Task: estimate the transition-state theory on ωB97M-V//r²SCAN+rVV10 result for tetrakis(dimethylamido)titanium adsorbed on a full inhibitor layer of bis(dimethylamino)dimethylsilane (bound by SiMe2(NMe2)2 + H* → SiC4H12N* + C2H7N; 2.1 per nm²), less one molecule per cell, on amorphous SiO2 with 4.1 OH per nm² (1.45 nm² cell) (remark: not checked against measurements; one patch of a glass that a learned potential made; the reference layer relaxed to a lower form; the slab has a lower form; with estimated vibrations).
Answer: Arrhenius activation energy of molecular desorption at 250 °C 0.73 eV, log10(k_des/s⁻¹) for molecular desorption at 150 °C 10.1, log10(k_des/s⁻¹) for molecular desorption at 250 °C 11.8 and log10(k_des/s⁻¹) for molecular desorption at 350 °C 12.9

Task: estimate the transition-state theory on optB88-vdW//r²SCAN+rVV10 result for MoO2Cl2 adsorbed on a full inhibitor layer of 1,2,4-triazole (bound by triazole + NH2* → C2H2N3* + NH3; 3.4 per nm²), less one molecule per cell, on a-Si3N4 with 4.3 NH2/nm² and 4.3 NH/nm² (1.16 nm² surface unit cell) (remark: not checked against measurements; one patch of a glass that a learned potential made; the slab has a lower form; with estimated vibrations).
Answer: Arrhenius activation energy of molecular desorption at 400 °C 1.45 eV, log10(k_des/s⁻¹) for molecular desorption at 250 °C 4.2, log10(k_des/s⁻¹) for molecular desorption at 400 °C 7.3 and log10(k_des/s⁻¹) for molecular desorption at 550 °C 9.3

Task: estimate the transition-state theory on ωB97M-V//r²SCAN+rVV10 result for (cyclopentadienyl)tris(dimethylamido)hafnium adsorbed on a full inhibitor layer of butanoic acid (bound by nPrCOOH + OH* → C4H7O2* + H2O; 5.0 per nm²), less one molecule per cell, on amorphous HfO2 with 6.7 OH per 100 Å² of surface (1.19 nm² surface unit cell) (remark: not checked against measurements; one patch of a glass that a learned potential made; with estimated vibrations).
Answer: Arrhenius activation energy of molecular desorption at 250 °C 1.05 eV, log10(k_des/s⁻¹) for molecular desorption at 150 °C 6.6, log10(k_des/s⁻¹) for molecular desorption at 250 °C 9.0 and log10(k_des/s⁻¹) for molecular desorption at 350 °C 10.6

Task: estimate the transition-state theory on optB88-vdW//r²SCAN+rVV10 result for HfCl4 adsorbed on a full inhibitor layer of HCOOH (bound by HCOOH → CHO2* + ½ H2; 7.4 per nm²) on clean tungsten (110) surface (1.48 nm² surface unit cell) (remark: not checked against measurements; with estimated vibrations).
Answer: Arrhenius activation energy of molecular desorption at 250 °C 1.52 eV, log10(k_des/s⁻¹) for molecular desorption at 150 °C 0.2, log10(k_des/s⁻¹) for molecular desorption at 250 °C 3.7 and log10(k_des/s⁻¹) for molecular desorption at 350 °C 6.0